Simulation summary

Within r²SCAN, the neutral point defect V(Ge) (site 3 of 4) in Hf₅Ti₅Ge₆ (Amm2) (32-atom cell) is found to have a mean outward relaxation of the nearest neighbours around the defect of -0.028 Å and a largest host-atom relaxation distance of 0.111 Å.
Within r²SCAN, the neutral point defect Cu(Ti) in Ti₂CoCuAl₄ (R3̄m) (32-atom cell) is found to have a mean outward relaxation of the nearest neighbours around the defect of -0.081 Å and a largest host-atom relaxation distance of 0.703 Å.
Within r²SCAN, the neutral point defect Al(Au) (12-fold site) in Au₇Al₃ (P6₃mc) (40-atom cell) is found to have a mean outward relaxation of the nearest neighbours around the defect of -0.024 Å and a largest host-atom relaxation distance of 0.218 Å.
Within r²SCAN, a neutral P-on-Cu antisite in Sr2CoCuP2 (P-6m2) (24-atom cell) is found to have a mean outward relaxation of the nearest neighbours around the defect of 0.163 Å and a largest host-atom relaxation distance of 0.163 Å.
The neutral point defect V(Se) (site 2 of 3) in Cd₅ZnSe₃Te₃ (P3m1) (36-atom cell) was studied in HSE, where its mean outward relaxation of the nearest neighbours around the defect equals -0.384 Å and its largest host-atom relaxation distance equals 0.582 Å.
Within rVV10, the neutral point defect V(At) in AlSeAt (C2/m) (36-atom cell) is found to have a mean outward relaxation of the nearest neighbours around the defect of -0.115 Å and a largest host-atom relaxation distance of 0.217 Å.
The neutral point defect Pd(Y) in YPd₄Al₃ (R3̄m) (32-atom cell) was studied in r²SCAN, where its mean outward relaxation of the nearest neighbours around the defect equals -0.049 Å and its largest host-atom relaxation distance equals 0.071 Å.
Within r²SCAN, the neutral point defect V(Mg) (site 1 of 5) in Mg₁₄GaSn (P4/mmm) (32-atom cell) is found to have a mean outward relaxation of the nearest neighbours around the defect of -0.019 Å and a largest host-atom relaxation distance of 0.047 Å.
Within r²SCAN, the neutral point defect V(Zn) in RhCoZnAl (F4̄3m) (32-atom cell) is found to have a mean outward relaxation of the nearest neighbours around the defect of -0.038 Å and a largest host-atom relaxation distance of 0.063 Å.
Within r2SCAN+D3(BJ), the neutral point defect V(Te) in Mg₂Al₂Se₃Te₂ (P3̄m1) (63-atom cell) is found to have a mean outward relaxation of the nearest neighbours around the defect of -0.342 Å and a largest host-atom relaxation distance of 0.395 Å.
Within r²SCAN, the neutral point defect V(N) (next to 3 Al and 1 Ga) in YGaAl₆N₈ (P4̄2m) (32-atom cell) is found to have a mean outward relaxation of the nearest neighbours around the defect of -0.014 Å and a largest host-atom relaxation distance of 0.212 Å.
Within r²SCAN, the neutral point defect Vac(Ru) in MgVRuCo (F4̄3m) (32-atom cell) is found to have a mean outward relaxation of the nearest neighbours around the defect of -0.097 Å and a largest host-atom relaxation distance of 0.259 Å.
Within r²SCAN, the neutral point defect V(Ga) (next to 5 Ga) in BaPdGa₆ (P4/mmm) (32-atom cell) is found to have a mean outward relaxation of the nearest neighbours around the defect of -0.017 Å and a largest host-atom relaxation distance of 0.100 Å.
A neutral Nb vacancy in NbPd6Sn (P4/mmm) (32-atom cell) was studied in r²SCAN, where its mean outward relaxation of the nearest neighbours around the defect equals 0.020 Å and its largest host-atom relaxation distance equals 0.072 Å.
The neutral point defect V(Se) in germanium diselenide (GeSe₂) (I4̄2d) (30-atom cell) was studied in r²SCAN, where its mean outward relaxation of the nearest neighbours around the defect equals -0.389 Å and its largest host-atom relaxation distance equals 0.600 Å.
Within r²SCAN, the neutral point defect Al(Nb) in Nb₂V₃Al (R3̄m) (24-atom cell) is found to have a mean outward relaxation of the nearest neighbours around the defect of 0.026 Å and a largest host-atom relaxation distance of 0.063 Å.
Within r²SCAN, a neutral Pd-on-Ga antisite in Pd4GaAl3 (R3) (32-atom cell) is found to have a mean outward relaxation of the nearest neighbours around the defect of 0.105 Å and a largest host-atom relaxation distance of 0.170 Å.
Within r²SCAN, the neutral point defect Si(Mg) in Mg₆SiO₈ (Fm3̄m) (60-atom cell) is found to have a mean outward relaxation of the nearest neighbours around the defect of 0.090 Å and a largest host-atom relaxation distance of 0.239 Å.
Within r²SCAN, the neutral point defect V(Pt) (site 1 of 4) in Sr₃Pt₈Zn (Cm) (36-atom cell) is found to have a mean outward relaxation of the nearest neighbours around the defect of 0.118 Å.
The neutral point defect Al(As) (site 4 of 4) in GaAl₃As₄ (P3m1) (32-atom cell) was studied in r²SCAN, where its mean outward relaxation of the nearest neighbours around the defect equals 0.101 Å and its largest host-atom relaxation distance equals 0.137 Å.
Within GGA-PBEsol, the neutral point defect Sb(Te) in USbTe (P4/nmm) (24-atom cell) is found to have a mean outward relaxation of the nearest neighbours around the defect of -0.017 Å and a largest host-atom relaxation distance of 0.032 Å.
The neutral point defect V(Hf) in HfPd₅Zn (P4/mmm) (28-atom cell) was studied in r²SCAN, where its mean outward relaxation of the nearest neighbours around the defect equals -0.046 Å and its largest host-atom relaxation distance equals 0.097 Å.
Within r²SCAN, the neutral point defect Br(Cl) in Li₂ClBr (P4̄m2) (32-atom cell) is found to have a mean outward relaxation of the nearest neighbours around the defect of 0.126 Å and a largest host-atom relaxation distance of 0.126 Å.
The neutral point defect Vac(S) (4-fold site) in V₄PS₈ (F4̄3m) (26-atom cell) was studied in GGA-PBEsol, where its mean outward relaxation of the nearest neighbours around the defect equals 0.010 Å and its largest host-atom relaxation distance equals 0.179 Å.
The neutral point defect V(Pb) (site 3 of 3) in Pb₅Sn₂S₇ (P1̄) (28-atom cell) was studied in GGA-PBEsol, where its mean outward relaxation of the nearest neighbours around the defect equals 0.088 Å and its largest host-atom relaxation distance equals 0.173 Å.
The neutral point defect V(Au) in Ba₂AgAuAs₂ (P6̄m2) (24-atom cell) was studied in r²SCAN, where its mean outward relaxation of the nearest neighbours around the defect equals 0.009 Å and its largest host-atom relaxation distance equals 0.061 Å.
Within r²SCAN, the neutral point defect V(Ir) in IrRh₃ (Pmmm) (32-atom cell) is found to have a mean outward relaxation of the nearest neighbours around the defect of -0.022 Å and a largest host-atom relaxation distance of 0.033 Å.
Within r²SCAN, the neutral point defect V(Ti) (site 8 of 8) in Ti₂PtNiGe₂ (Pm) (48-atom cell) is found to have a mean outward relaxation of the nearest neighbours around the defect of -0.013 Å and a largest host-atom relaxation distance of 0.111 Å.
Within GGA-PBEsol, a neutral Ir-on-U antisite in UIrSn (P-62m) (27-atom cell) is found to have a mean outward relaxation of the nearest neighbours around the defect of 0.037 Å and a largest host-atom relaxation distance of 0.642 Å.
A neutral As vacancy (site 1 of 2) in In3PAs2 (P63mc) (36-atom cell) was studied in r²SCAN, where its mean outward relaxation of the nearest neighbours around the defect equals -0.327 Å and its largest host-atom relaxation distance equals 0.348 Å.
Within GGA-PBEsol, the neutral point defect Vac(V) (site 1 of 2) in V₂Mn₄GeSi (P4/mmm) (32-atom cell) is found to have a mean outward relaxation of the nearest neighbours around the defect of -0.066 Å and a largest host-atom relaxation distance of 0.067 Å.
The neutral point defect Ni(Ti) (next to 5 Ge) in Ti₄NbNi₃Ge₄ (Pm) (24-atom cell) was studied in r²SCAN, where its mean outward relaxation of the nearest neighbours around the defect equals -0.081 Å and its largest host-atom relaxation distance equals 0.099 Å.